First-principles data

formula	symmetry	system	theory	remark	result
MgWS4	No. 15	-	TASK	doubtful	electron effective mass m* 0.82 m0
Cd4MgS4Te	I-4m2	-	hybrid DFT (HSE06)	-	calculated energy band gap 1.53 eV
Ba2AlTe4	P21/m	-	DFT (PBEsol)	-	bulk elastic modulus 28 GPa
BaSrSc4S4Se4	No. 21	-	hybrid DFT (HSE06)	doubtful: it includes the strain energy of another functional's geometry	mixing energy relative to BaSc2S2Se2 and SrSc2S2Se2 in the Cccm structure 0.975 meV per atom
LiScNiPb	No. 216	-	DFT (PBEsol)	-	c44 72.82 GPa; νH 0.236; longitudinal acoustic velocity (polycrystalline average) 4.502 km s⁻¹; transverse elastic wave velocity in the polycrystal 2.648 km s⁻¹; Debye temperature from elastic wave velocities 347.2 K
MgSiAsP	No. 24	-	DD-r²SCANH	-	calculated energy band gap 2.04 eV
Sr5CdO6	No. 12	-	DFT (PBEsol)	-	E_f -2.51 eV per atom
Cd7S2Se2Te3	No. 160	cell parameters taken from Hg7S2Se2Te3	PET-OMat-S+D3(BJ) (machine-learned potential)	without LO-TO splitting	highest optical phonon frequency at Γ 262 cm-1